1. Mo-doped rutile GeO<sub>2</sub> (P42/mnm) with 4.17% of the Ge sites substituted (1.5×10²¹ cm⁻³), neutral dopants arranged periodically, fixed undoped r2SCAN cell, without spin-orbit interaction: r²SCAN (remark: not checked against measurements) calculated average energy of the lowest in-gap majority-spin Mo d state, referenced to the valence band maximum 0.99 eV, calculated bottom of the lowest majority-spin Mo d level in the gap (above the valence band edge) 0.98 eV, calculated top of the lowest Mo d in-gap level, majority spin, above the VBM 1.00 eV, occupation of the lowest majority-spin Mo d level in the band gap 100 %, share on Mo of the lowest majority-spin Mo d level in the gap 79 %